| compound | symmetry | case | method | remark | result |
|---|---|---|---|---|---|
| Ti3Sn | Pm-3m | Sc substituting for Ti, 4.17% Sc | r2SCAN | - | mean density of states in a window of roughly ±0.4 eV centred on E_F 1.330 states/eV per atom |
| Sc₆TeO₁₂ | No. 148 | - | r2SCAN+rVV10 | - | theoretical widest gap in the density of states around E_F 4.323 eV; theoretical HOMO-LUMO energy gap ΔE_HL 4.323 eV |
| ZrMnIn₃ | No. 10 | - | PBEsol+DMFT | not the ground state | theoretical energy band gap 0.0 eV |
| alpha-quartz GeO2 | P3121 | Bi substituting for Ge, 1 in 9 | optB88-vdW | doubtful: it includes the strain energy of another functional's geometry | substitution energy E_sub 3.2 eV |
| Rh2NiAl | P4/mmm | neutral N interstitial, 32-atom cell | r2SCAN | - | mean density of states in a window of roughly ±0.4 eV centred on E_F 0.833 states/eV per atom |
| CdZnS2 | P-4m2 | - | r2SCAN+SOC | doubtful: it includes the strain energy of another functional's geometry | heat of formation -0.9 eV per atom |
| TlPb₅Sn₂S₄Se₄ | No. 1 | pair arrangement: intermediate | HSE06 | - | theoretical widest gap in the density of states around E_F 0.662 eV; theoretical HOMO-LUMO energy gap ΔE_HL 0.662 eV |
| Nb₅Si₃ | No. 69 | - | HSE06 | - | mean density of states in a window of roughly ±0.4 eV centred on E_F 0.326 states/eV per atom |